Simulation summary

[DFT-PBE] OsMo (11-20) surface (P-6m2), 9.6 Å thick film: computed band gap = 0.0 eV; vs lab value: bulk OsMo (phase not stated): band gap = 0 eV (a metal, no gap)
[WC] CuPt-ordered GaP₀.₅As₀.₅ (11-20) surface, 6.0 Å thick film: computed band gap = 0.4 eV; vs lab value: bulk GaP0.5As0.5 (alloy, F-43m): band gap = 2.05 eV
[DFT-PBEsol] TiHf₂C₃ (10-10) surface (P-3m1), 8.3 Å thick film: computed band gap = 0.0 eV
[HSE06@PBE] InGaSe2 (P63mc), sheet, 4 layers: computed band gap = 1.1 eV
[DFT-PBE] AgP₂VSe₆ (C2), two-dimensional crystal, layer count 2: computed band gap = 0.2 eV
[GW (G₀W₀@PBE)] ordered W₀.₇₅Mo₀.₂₅STe₀.₇₅Se₀.₂₅ (Pm): computed band gap = 1.0 eV
[DFT-PBEsol] SnPbCs₂Br₆ (Fm-3m): computed band gap = 0.8 eV
[hybrid DFT (HSE06)] ZnMg₂O₃ (10-10) surface (P-3m1), 7.8 Å thick film: computed band gap = 1.2 eV
[DFT-PBE] W5Mo2 (C2/m), (001) surface, 5.3 Å film: computed band gap = 0.0 eV
[DFT-PBE] Al₂CuRu (Cmme): computed band gap = 0.0 eV
[hybrid DFT (HSE06)] ordered Sn₀.₅Ge₀.₅O₂ (001) surface (P2/c), 5.1 Å thick film: computed band gap = 4.3 eV
[DFT-PBEsol] SnSi₂HfO₈ (Pmmm) (remark: doubtful): computed band gap = 1.9 eV
[DFT-PBEsol] Zn₄Pt₄In₃Mg (Pmm2): computed band gap = 0.0 eV
[r2SCAN+D3(BJ)] BiSbSeTe₂ (P2/m), two-dimensional crystal, layer count 2: computed band gap = 0.7 eV
[GLLB-SC] ordered PtSTe₀.₂₅Se₀.₇₅, two-dimensional crystal: computed band gap = 2.1 eV
[BLYP] NiTiGe (001) surface (Pnma), 7.1 Å thick film: computed band gap = 0.0 eV